Calculated properties

r²SCAN+rVV10 with HSE06 band edges gives monolayer α-In2Se3 (octahedral In down) contacted by TaS2 (remark: this method failed a lab check: a barrier's change between two contacts, against spectra) an electron barrier of 0.656 eV and a hole barrier of 0.882 eV.
r²SCAN gives tetragonal BeZn2P2 in #141 a density of 4.06 g/cm³, an energy above competing phases of 30 meV/atom and a cohesive energy of 2.97 eV/atom.
r²SCAN+rVV10 with HSE06 band edges predicts that monolayer GaS contacted by Au (110) (remark: this method failed a lab check: a barrier's change between two contacts, against spectra) has an electron barrier of 0.678 eV and a hole barrier of 2.60 eV.
r²SCAN+rVV10 predicts that a film of Ga2AsP (001) [zincblende (100)] on CuSbS2 (001) has a work of separation of 0.835 J/m², a shortest distance across of 2.27 Å and an interface dipole of -0.0538 eV.
r²SCAN+rVV10 with HSE06 band edges gives Fm-3m K2SiF6(111) on P42/mnm SnO2(101) a valence offset (film less substrate) of -1.24 eV and a conduction offset (film less substrate) of 6.11 eV.
r²SCAN+rVV10 gives a film of Ag (111) on ZnF2 (100), lattice match 2 a shortest distance across of 2.48 Å and an interface dipole of -0.601 eV.
r²SCAN gives hexagonal V2CrC3 in #187 a magnetic moment of 0.27 μB per atom.
r²SCAN+rVV10 with HSE06 band edges gives a film of PbF2 (111) on Sb2Te2Se (0001) a valence offset (film less substrate) of -2.56 eV and a conduction offset (film less substrate) of 2.66 eV.